[PBEsol] BiIn3O6 in R3, #146: elastic Debye temperature = 360.4 K
[PBE] La2IrSn4 in Amm2, +3% biaxial strain in the (010) plane: computed band gap = 0.00 eV
[MACE-MPA-0 (machine-learned potential)] VSnS4 in Cmmm: volume = 20.7 Å³/atom
[PET-MAD-S 1.6+D3(BJ) (machine-learned potential)] marcasite-type ruthenium diantimonide in Pnnm, #58, +2.4% biaxial strain in the (001) plane: lowest optical phonon at the zone centre (negative if imaginary) = 89.30 cm⁻¹
[PBEsol] CdB2ZrO6 in R-3, #148, +2% biaxial strain in the (0001) plane, other dimensions held: hole mass (harmonic mean over directions) = 1.221 m_e, energy relative to the unstrained cell = 10.38 meV/atom, mean in-plane stress, positive in tension = 7.305 GPa
[PET-OMAD-S (machine-learned potential)] ordered In0.5Ga0.5Se, ultrathin sheet, +2% biaxial strain in its plane: energy relative to the unstrained cell = 6.102 meV/atom, mean in-plane stress, positive in tension = 1.437 N/m
[PBEsol] ordered Hf0.5Ti0.5Ge in Amm2, #38: lattice constant a = 7.463 Å, lattice constant b = 3.798 Å, lattice constant c = 4.772 Å, density = 9.125 g/cm³, mean distance to the nearest neighbour = 2.635 Å, shortest distance from Ti to its first shell of neighbours = 2.604 Å
[PBE+D3(BJ)] ordered GaTe0.5Se0.5 in P-6m2, #187, -2% uniaxial strain along [11-20]: lattice constant c = 16.34 Å, density = 5.336 g/cm³, mean distance to the nearest neighbour = 2.505 Å, shortest distance from Se to its first shell of neighbours = 2.510 Å, longest distance from Se to its first shell of neighbours = 2.528 Å, mean transverse strain = 0.436 %
[rev-vdW-DF2] Sc2Ge2Se5 in P-3m1, #164: formation energy = -1.04 eV/atom
[HSEsol] ordered W0.5Mo0.5Se2, ultrathin sheet, +0.75% uniaxial strain in its plane, at right angles to a shortest lattice vector: ionization energy = 5.72 eV
[PBE] W2NiCuAl4 in P4/mmm, #123, +1.6% biaxial strain in the (001) plane: density of states within about 0.2 eV of the Fermi level = 0.681 states/eV per atom
[r2SCAN] Y3NbO7 in Cmmm, #65, at 20 GPa: volume = 12.1 Å³/atom